- Al$_{2}$As$_{2}$BaO$_{7}$ (#155): r2SCAN magnetic moment per atom 0.00 μB per atom
- CoZr2NbS6 (P6322): r2SCAN magnetic moment per atom 0.01 μB per atom
- O$_{3}$ScY (#148): r2SCAN magnetic moment per atom 0.00 μB per atom
- CdS$_{4}$Zn$_{3}$ (#215): r²SCAN+rVV10 magnetic moment per atom 0.00 μB per atom
- CdCl$_{4}$Li$_{2}$ (#7): r²SCAN+rVV10 magnetic moment per atom 0.00 μB per atom
- KCrBr3 (Pnma): HSE06 magnetic moment per atom 0.80 μB per atom
- STi (#187): r2SCAN magnetic moment per atom 0.00 μB per atom
- Cr$_{3}$F$_{8}$ (#3): r2SCAN magnetic moment per atom 0.36 μB per atom
- AlCoLa$_{3}$ (#146): r2SCAN magnetic moment per atom 0.00 μB per atom
- LiMnS$_{2}$ (#12): r2SCAN magnetic moment per atom 0.00 μB per atom
- Sr3Fe2O5 (Immm): r2SCAN magnetic moment per atom 0.00 μB per atom
- Sc3Pd3BeSi2 (P-62m): r2SCAN magnetic moment per atom 0.00 μB per atom